Simulation summary

At the r²SCAN+rVV10 level, La₆GeAs₂Te₃ in C2/m shows a stiffness matrix element C46 of -9.9 GPa.
According to r²SCAN+rVV10, CH₄FMgNa₃O₇P₂ in P2₁/m has a stiffness matrix element C11 of 70.6 GPa, a stiffness matrix element C12 of 29.1 GPa, a stiffness matrix element C13 of 40.6 GPa, a stiffness matrix element C22 of 119 GPa, a stiffness matrix element C23 of 39.4 GPa and a stiffness matrix element C33 of 105 GPa.
At the r²SCAN level, Ba3Au3Zn in C2/m shows a stiffness matrix element C44 of 14.4 GPa, a stiffness matrix element C55 of 13.6 GPa, a stiffness matrix element C66 of 12.5 GPa, a stiffness matrix element C15 of -2.9 GPa, a stiffness matrix element C25 of -1.9 GPa and a stiffness matrix element C35 of -5.0 GPa.
At the r²SCAN+U level, CoMn₃(PO₄)₄ in Pm shows a stiffness matrix element C11 of 117 GPa, a stiffness matrix element C12 of -4.8 GPa, a stiffness matrix element C13 of 46.2 GPa, a stiffness matrix element C22 of 158 GPa, a stiffness matrix element C23 of -4.5 GPa and a stiffness matrix element C33 of 143 GPa.
According to r²SCAN+rVV10, Cd(N₂H₅)₂(SO₄)₂ in P1̄ has a stiffness matrix element C45 of 0.3 GPa, a stiffness matrix element C46 of 4.5 GPa and a stiffness matrix element C56 of 4.7 GPa.
At the r²SCAN level, Ta6MnFe5 in Immm shows a stiffness matrix element C11 of 332 GPa, a stiffness matrix element C12 of 154 GPa, a stiffness matrix element C13 of 170 GPa, a stiffness matrix element C22 of 351 GPa, a stiffness matrix element C23 of 156 GPa and a stiffness matrix element C33 of 327 GPa.
According to r²SCAN, La5AgIn4 in P4/mmm has a stiffness matrix element C11 of 65.5 GPa, a stiffness matrix element C12 of 34.7 GPa, a stiffness matrix element C13 of 47.4 GPa, a stiffness matrix element C33 of 71.5 GPa, a stiffness matrix element C44 of 33.7 GPa and a stiffness matrix element C66 of 35.7 GPa.
According to r²SCAN+rVV10, Ta₂PtSe₆ in C2/m has a stiffness matrix element C46 of -6.0 GPa.
At the r²SCAN level, ordered MgGa₁.₅Al₁.₅ in Pmmm shows a stiffness matrix element C11 of 114 GPa, a stiffness matrix element C12 of 45.7 GPa, a stiffness matrix element C13 of 43.6 GPa, a stiffness matrix element C22 of 107 GPa, a stiffness matrix element C23 of 48.5 GPa and a stiffness matrix element C33 of 85.0 GPa.
At the r²SCAN level, Mg₆Pt in Cmcm shows a stiffness matrix element C11 of 103 GPa, a stiffness matrix element C12 of 29.7 GPa, a stiffness matrix element C13 of 36.4 GPa, a stiffness matrix element C22 of 91.1 GPa, a stiffness matrix element C23 of 43.7 GPa and a stiffness matrix element C33 of 90.0 GPa.
According to r²SCAN, Cu₂RhSn in P4/mmm has a stiffness matrix element C11 of 228 GPa, a stiffness matrix element C12 of 154 GPa, a stiffness matrix element C13 of 130 GPa, a stiffness matrix element C33 of 202 GPa, a stiffness matrix element C44 of 70.4 GPa and a stiffness matrix element C66 of 83.3 GPa.
According to r²SCAN, FeSiB in C2/m has a stiffness matrix element C46 of -12.6 GPa.